First-principles data

SrLaPd2P2 (P-3m1) by PBEsol+SOC (remark: doubtful: it includes the strain energy of another functional's geometry) => enthalpy of formation -1.19 eV atom⁻¹
Ti2Co2Ag (Immm) by r2SCAN (remark: doubtful) => enthalpy of formation -0.03 eV atom⁻¹
Hf4InGa (C2/m) by PBEsol => enthalpy of formation -0.26 eV atom⁻¹
tetragonal AuSi₂SrZn (#119) by OFR2 => enthalpy of formation -0.46 eV atom⁻¹